First-principles data

Compound & Symmetry & System & Method & Remark & Calculated electronic band gap [eV] \\
\hline
rhombohedral Sn₂SSe & R3̄m & - & WC & - & 0.00 \\
hexagonal Ba₂AgAuBi₂ & P6̄m2 & -2% uniaxial deformation along [0001] & B3LYP & - & 0.00 \\
Pb4SeSTe2 & P4/mmm & - & r²SCAN & - & 0.31 \\
tetragonal Cu₁₀Hg₂Sb₄S₁₃ & I4̄2m & ε_biax = -2% in the (001) plane & LDA & doubtful: so small a gap may close between the k-points & 0.02 \\